r²SCAN+SOC gives InGa3Sb2As2 (Pmm2) (remark: doubtful: it includes the strain energy of another functional's geometry) an energy relative to the composition-weighted average of InGa3As4 and InGa3Sb4 in their Pmm2 forms of 30.19 meV/atom.